Computed values

## Zn4S2SeTe (space group P3m1), -1% [0001] uniaxial strain
DFT (r2SCAN) results
harmonic mean of the directional hole effective masses: 0.331 mₑ
energy relative to the unstrained structure: 0.916 meV atom⁻¹
uniaxial tensile stress (negative in compression): -1.138 GPa

## LiNbO3-type LiTaO3, +1% [1-100] uniaxial strain
DFT (PBEsol) results
remark: doubtful
average electron effective mass: 0.94 mₑ

## Tl2TiFCl4 (space group P4/mmm)
DFT (LDA) results
net magnetization: 0.12 Bohr magnetons per atom

## Nb2Mg (space group I4/mmm)
DFT (r2SCAN) results
V/N: 19.1 Å^3/atom